MgZn2-type Re2Sm
functional: r2SCAN
interband ε2 (0.5 eV): 93
interband ε2 (0.75 eV): 87
interband ε2 (1 eV): 58
interband ε2 (1.25 eV): 52
interband ε2 (1.5 eV): 39
interband ε2 (2 eV): 27

La2Pt2In (space group P4/mbm)
functional: r2SCAN
volume: 24.8 Å³ per atom

SnIrNiLaP (space group #129)
functional: r2SCAN
mean interband ε2 from 800 to 2500 nm: 28

Li2Pt (space group P6/mmm)
functional: r2SCAN
absorption of a small sphere in water (400 to 700 nm): 13 μm²/μm³
absorption of a small sphere in water (700 to 1350 nm): 6.0 μm²/μm³

Zr2MnFe3 (space group P63/mmc)
functional: r2SCAN
site moments (Zr): -0.81 μB
site moments (Mn): 3.05 μB
site moments (Fe): 2.48 μB

BaYCuCoO5 (space group P4/nmm)
functional: r²SCAN+U
electrons per atom (filled shells, Ba 5p): 5.9
band centre from the valence band top (filled shells, Ba 5p): -11.39 eV
electrons per atom (filled shells, Y 4d): 1.2
band centre from the valence band top (filled shells, Y 4d): -3.21 eV
electrons per atom (filled shells, Cu 3d): 9.2
band centre from the valence band top (filled shells, Cu 3d): -3.67 eV

Tl3UNp3S8 (space group R-3m)
functional: r²SCAN+rVV10
states at the Fermi level per eV per atom of its element (Tl 6s): 0.001
states at the Fermi level per eV per atom of its element (Tl 6p): 0.014
states at the Fermi level per eV per atom of its element (U 6d): 0.054
states at the Fermi level per eV per atom of its element (U 5f): 1.86
states at the Fermi level per eV per atom of its element (Np 6d): 0.11
states at the Fermi level per eV per atom of its element (Np 5f): 0.18

ZrSc3 (space group #194)
functional: r2SCAN
permittivity at 633 nm (ε1): 1.6
permittivity at 633 nm (ε2): 24